First-principles data

ZrNi2 (Fd-3m), Hf substituting for Zr, 1 in 8 by DFT-PBE => density of states within about 0.4 eV of the Fermi energy 1.034 states/eV per atom
Ta3GeSi5 (C2), (001) surface, 13.3 Å film by DFT-PBE => surface formation energy 2.3 J m-2
alpha-cristobalite SiO2 (P43212), (100) surface, 10.1 Å film by DFT-PBEsol => surface formation energy 2.0 J m-2; vs observed: SiO2 (phase not stated): mean surface energy 0.2577 J/m² (powder, filler surface in air, sum of dispersion and polar components, gravimetric wetting measurement)
Al2PAs (P3m1), Hg substituting for Al (next to 3 As and 1 P), 1 in 18 by vdW-DF-C09 (remark: doubtful: it includes the strain energy of another functional's geometry) => energy of substitution 1.7 eV
intermetallic Co3Ir6Ag2Cu (Pm) by SevenNet-l3i5 (machine-learned potential) => cell volume per atom 14 Å³/atom
ordered Ga0.75Al0.25As (I222), neutral point defect V_Al, +0.5% biaxial (100) strain, 32-atom supercell, elemental reference states by DFT-PBEsol (remark: doubtful) => formation energy E_f 3.5 eV
half-Heusler CoSbZr by HSE03 => calculated band-gap energy 1.4 eV
GaIn3SSe3 (P3m1) by PBE+D3(BJ) => calculated largest Eg near the Fermi energy 0.433 eV, calculated highest occupied to lowest unoccupied eigenvalue gap 0.433 eV
Hg3PbS4 (Pm-3m) by PET-OMat-S (machine-learned potential) (remark: doubtful: the cell and its end members may not have kept one structure) => energy relative to the composition-weighted average of PbS and HgS in their Fm-3m forms 23.30 meV atom⁻¹
intermetallic PtAu, film with its surfaces parallel to the (110) planes, ~12 Å thick ({100} of the parent cubic lattice), outermost Au replaced by Ag by PW91 => E_vac − EF 5.1 eV
ordered AlAs0.5Sb0.5(11-20) (P3m1), film 4.2 angstroms in thickness by PBE+D3 => EA 3.8 eV
intermetallic Ti6InSn (P-6m2) by DFT-PBEsol => a-axis length 5.836 Å, lattice parameter c 4.719 Å, density 6.212 g/cm3, average nearest-neighbor distance 2.887 Å, average distance between Sn and its 12 nearest neighbours 2.913 Å
silver tetrathiophosphate(100) (Pmn21), film 3.8 angstroms in thickness by PBE+D3(BJ) => EA 3.6 eV
tin lead fluoride (SnPb3F8) (Pm-3m) by DFT-PBEsol => E_form -2.3 eV per atom
NbWGe2Si2, (100) film, about 12 Å thick (on the ordered crystal's own axes), with Hf for the outermost Ge by DFT-PBEsol => E_vac − EF 3.3 eV
orthorhombic PtSi (Pnma), As substituting for Si, 1 in 16 by DFT-PBEsol => density of states within about 0.4 eV of the Fermi energy 0.264 states/eV per atom
CSi22Sn (Amm2) by DFT-PBEsol => E_form 0.1 eV per atom
potassium lithium tantalum oxide (KLiTa2O6) (R3), neutral point defect Li_Ta (site 1 of 2), 30-atom host supercell, chemical potentials taken from the elemental phases by DFT-PBEsol => formation energy E_f 11.9 eV
Ge2N8Si3Sn (C2), point defect In_Si (site 2 of 2), sublattice concentration 1/6 by DFT-PBE (remark: doubtful: the cell isn't fully relaxed) => energy of substitution 4.5 eV
jadeite (NaAlSi2O6) (C2/c), neutral O vacancy (site 2 of 3), 40-atom cell by DFT-PBE => maximum change in position of a host atom 0.211 Å
intermetallic TiNb3Co8 (P-4m2), neutral point defect V_Co (site 1 of 2), 24-atom host supercell, chemical potentials taken from the elemental phases by PET-OMat-S (machine-learned potential) => formation energy E_f 1.8 eV
Mo4SSe3Te4 (P3m1), neutral point defect Te_Se (site 2 of 3), 48-atom host supercell, chemical potentials taken from the elemental phases by PET-OMat-S (machine-learned potential) (remark: doubtful: it includes the strain energy of another functional's geometry) => formation energy E_f 0.6 eV
cobalt nickel silicide (CoNi2Si6) (Immm) by MACE-MPA-0 (machine-learned potential) => cell volume per atom 13 Å³/atom
Ba2CaPbNb4O12 (Fmmm), neutral Nb vacancy, 40-atom cell, from the pure elements by DFT-PBEsol => formation energy E_f 1.5 eV